formula  space group  system  functional  remark  result
PH3 on clean Cu(100)  -  coverage 0.99 per nm², intact  vdW-DF2  -  minimum P-Cu distance between adsorbate P and surface Cu 2.35 Å
reaction Ti(CH3CH(CH3)O)(CH3C(CH3)O)* → Ti(CH3CH(CH3)O)* + CH3C(CH3)O* on Si-terminated C54-TiSi2(111)  -  -  harmonic transition-state theory on rev-vdW-DF2  this method missed its lab check on barriers; the barrier may be too low, as DFT didn't follow the whole path  log10 k_f(200 °C) in s⁻¹ 4.4; log10 k_f(300 °C) in s⁻¹ 6.0; log10 k_f(400 °C) in s⁻¹ 7.1; log10 of the reverse rate constant in s⁻¹ at 300 °C, per site at unit coverages 8.1
AlIr  Pm-3m, cubic  unsupported (111) film with a thickness of 0.43 nm, made, 5 atomic layers, both faces Al-terminated  r2SCAN  -  DOS at E_F 0.833 states/(eV atom)
the aqueous cleavage of the Si-O bond of Si(CH3)3-OSi(OH)3 (a cluster model of a silylated oxide or low-k film) by NH3  -  3 further explicit waters, etchant at 1 mol/L, direct path with no adduct  r2SCAN-D4/SMD//B3LYP-D4  this method missed its lab check  Gibbs free energy of activation ΔG‡ at 25 °C for the greatest climb from the reactants or any previously reached minimum 104.6 kJ mol⁻¹; log10 k (Eyring, per bond, k in s⁻¹, 25 °C, 1 M etchant) -5.5
native cobalt oxide, modelled as wurtzite CoO(0001) with 5.7 bridging OH/nm²  -  reaction HfCp(OMe)3 → Hf(C5H5)(OMe)2* + OMe* (HfCp(OMe)3 = (cyclopentadienyl)trimethoxohafnium), 1.40 nm² cell, gas at 10 Pa  transition-state theory on rev-vdW-DF2//r2SCAN+rVV10  this method missed its lab check on sticking probabilities; includes a rearrangement of the surface; other bonds change too; the product can fall back, so it assumes a further step that takes 1 s; the saddle may be that of another motion; this method nearly closes the oxide's gap; with estimated vibrations  log10 of the net rate per site in s⁻¹ at 150 °C, for this reaction in the absence of competing ones 0.0; log10 of the net rate per site in s⁻¹ at 250 °C, for this reaction in the absence of competing ones -2.3; log10 of the net rate per site in s⁻¹ at 350 °C, for this reaction in the absence of competing ones -5.0; log10 of the net rate per site in s⁻¹ at 450 °C, for this reaction in the absence of competing ones -7.0
gas-phase reaction SOCl2 → SCl2 + O  -  -  ωB97M(2)//PBE0-D3(BJ)  not checked against measurements  bond dissociation energy at 298 K (as an enthalpy) 424.4 kJ mol⁻¹
δ-ZnCl2(100)  -  reaction Zn(NMe2)2* → Zn vacancy + Zn(NMe2)2(g) at a top Zn atom (originally bonded to 4 Cl), 1.82 nm² cell  rev-vdW-DF2//r2SCAN+rVV10  not checked against measurements  energy cost of releasing the etch product from the surface into the gas phase 3.21 eV
gas-phase dissociative electron attachment e⁻ + InH3(NMe3) → InH2(NMe3)⁻ + H  -  -  B2GP-PLYP-D3(BJ)//ωB97X-D3(BJ)  not checked against measurements  thermochemical onset at 0 K 2.30 eV
Al(tBu)3 adsorbed on α-cristobalite SiO2(101) with 4.9 single silanols per nm²  -  coverage 0.61 per nm², intact  HSE06-D3//r2SCAN+rVV10  the same calculation in r2SCAN+rVV10 missed its lab check  adsorbate binding energy E_b (more negative = stronger binding) -1.55 eV
elementary step CH2CH* + O* → C2H2* + OH* on Ni(111)  -  -  r2SCAN+rVV10//rev-vdW-DF2  not checked against measurements  reaction energy at infinite separation of the adsorbed species -0.62 eV
Cl substituting for Si at the coincidence interface of B20 CoSi(001) with N-terminated TiN(111)  -  one solute atom per 1.15 nm², matched at 6:15 surface cells, rotated by 0°, TiN strained by 1.5% and -2.4%  PBEsol  the same calculation in r2SCAN missed its lab check; an idealized interface, with no sites tried inside the TiN; the interface was relaxed in a higher electronic state  Rice-Wang strengthening energy per solute atom (positive = strengthening, negative = embrittling), solute remaining on the TiN surface -1.56 eV
bare, unpassivated (110) NiAl  -  surface Al atom (bonded to 6 Ni and 4 Al, and to O of the adsorbate; level with the adsorbate-free surface's top heavy atom; one of 2 alike) beside reacted H2O2 (split into 2 × OH (on Al and Ni)), coverage 1.08 per nm²  PBEsol ΔSCF on r2SCAN+rVV10 geometries  its lab check passed, but had no case like this; other products may be lower  Al 2p3/2 relative binding energy (substrate line set to zero) 0.47 eV